DFT results

ZrTiS2 [P4mm], (110) surface, 9.8 Å film by LDA => vacuum work function 3.65 eV
RuNiSi4 (1 0 1) surface [P4/mmm], 12.7 Å thick film by MACE-MPA-0 (machine-learned potential) => surface energy per unit area 1.05 J m-2
α-KHF2, substitutional S on the F site, 1 out of 16 by r²SCAN (remark: doubtful) => maximum local spin moment 0.215 μ_B
Ni3TeO6 [R3], substitutional Cl on the O site (site 2 of 2), 1 out of 24 by r²SCAN (remark: not the ground state) => total spin magnetic moment of the cell 23.07 μ_B, maximum local spin moment 1.646 μ_B